Computed values

Hf5RhRu4 (space group P4/mmm, tetragonal) (+2% biaxial strain parallel to (001), zero out-of-plane strain) was studied in DFT (PBEsol), where its E(ε) − E(0) equals 19.39 meV/atom and its avg. in-plane stress (+ = tension) equals 9.257 GPa. Pb7S3Se3Te (space group R3m, rhombohedral) (+2% biaxial strain parallel to (0001), zero out-of-plane strain) was studied in DFT (PBEsol), where its E(ε) − E(0) equals 7.946 meV/atom and its avg. in-plane stress (+ = tension) equals 2.240 GPa. Within SevenNet-0 (machine-learned potential), MgPb3Sn2S6 (space group P3m1, trigonal) (-1.5% biaxial strain parallel to (0001), zero out-of-plane strain) is found to have an E(ε) − E(0) of 3.842 meV/atom and an avg. in-plane stress (+ = tension) of -1.715 GPa. hexagonal La2O3 (space group P-3m1) (+2% biaxial strain in the (11-20) plane, other dimensions held) was studied in DFT (PBEsol), where its E(ε) − E(0) equals 9.330 meV/atom and its avg. in-plane stress (+ = tension) equals 4.782 GPa. BaFe2Se4 (space group I4/m, tetragonal) (ε_biax = +1.5% in the (001) plane) was studied in PET-OMat-S (machine-learned potential) (remark: not the ground state), where its E(ε) − E(0) equals 2.364 meV/atom and its avg. in-plane stress (+ = tension) equals 0.984 GPa. Within PET-OMAD-S+D3(BJ) (machine-learned potential), gallium monosulfide (space group R-3m, rhombohedral) (+1.2% uniaxial deformation along [11-20]) is found to have an E(ε) − E(0) of 0.921 meV/atom and a uniaxial normal stress (compression negative) of 1.211 GPa. HfPt2S2Se4 (space group P3m1, trigonal) (ε_biax = -0.8% in the (0001) plane) was studied in rev-vdW-DF2, where its E(ε) − E(0) equals 1.363 meV/atom and its avg. in-plane stress (+ = tension) equals -1.274 GPa. HgTa2O6 (space group P42/mnm, tetragonal) (ε_biax = +3% in the (001) plane) was studied in SevenNet-l3i5 (machine-learned potential), where its E(ε) − E(0) equals 16.81 meV/atom and its avg. in-plane stress (+ = tension) equals 6.804 GPa. Within DFT-LDA, Fe6InSb (space group P4/mmm, tetragonal) (ε_biax = +1.2% in the (001) plane) is found to have an E(ε) − E(0) of 1.549 meV/atom and an avg. in-plane stress (+ = tension) of 1.644 GPa. Within DFT (PBEsol), CuInSnTeSe3 (space group P1, triclinic) (+1.2% uniaxial deformation along [010]) is found to have an E(ε) − E(0) of 0.290 meV/atom and a uniaxial normal stress (compression negative) of 0.330 GPa. Within PET-MAD-S 1.6 (machine-learned potential), Lu2Sc6SbAs7 (space group Imm2, orthorhombic) (-2% uniaxial deformation along [010]) is found to have an E(ε) − E(0) of 5.439 meV/atom and a uniaxial normal stress (compression negative) of -4.115 GPa. Nb3TaVN5 (space group Cm, monoclinic) (+2% biaxial strain parallel to (001), zero out-of-plane strain) was studied in PET-OMAD-S (machine-learned potential), where its E(ε) − E(0) equals 17.48 meV/atom and its avg. in-plane stress (+ = tension) equals 13.12 GPa.